First-principles data

| Compound | Space group | Case | experiment | Theory | Remark | Electron effective mass [m0] |
|---|---|---|---|---|---|---|
| ordered SnZr0.5Hf0.5O3 | #25 | on the lattice of Ge2ZrHfO6 | - | optB88-vdW | - | 0.32 |
| Li2CoCl4 | Cmmm | -4.5% biaxial strain in the (001) plane | - | DFT-r2SCAN | doubtful | 5.42 |
| ordered In0.75Ga0.25Te0.25Se0.75 | #156 | -1.2% biaxial strain in the (0001) plane | - | PBE+D3(BJ) | - | 0.08 |
| rock-salt CsH | Fm-3m | - | - | rSCAN | - | 0.46 |
| ordered In0.5Ga0.5N | #8 | - | - | GLLB-SC | - | 0.10 |
| Na4RuO4 | #87 | - | - | LAK | - | 5.60 |
| SBr | Aea2 | - | - | r2SCAN+rVV10 | - | 3.27 |
| ordered W0.75Mo0.25O3 | #107 | - | - | PW91 | doubtful: the gap is so narrow that the bands may be inverted | 0.22 |
| KBiSn2O6 | #38 | +1% uniaxial strain along [010] | - | DFT (LDA) | - | 0.31 |
| tetragonal LaOCl | P4/nmm | - | - | DFT-PBE | - | 0.89 |
| InGaO3 | R32 | - | - | PBE+D3(BJ) | - | 0.16 |
| orthorhombic magnesium silicon nitride | - | - | - | DFT-PBEsol | - | 0.36 |
| ordered AlP0.25As0.75 | #25 | - | - | DFT-PBE | - | 0.31 |
| Ba2PbWO6 | #87 | on the lattice of Ba2CaWO6 | - | DFT-PBEsol | - | 0.61 |
| cuprous oxide | #224 | - | electron mass = 0.96 m_e | DFT (LDA) | - | 0.95 |
| AlB5P6 | #8 | - | - | DFT-PBE | doubtful: the gap is so narrow that the bands may be inverted | 0.34 |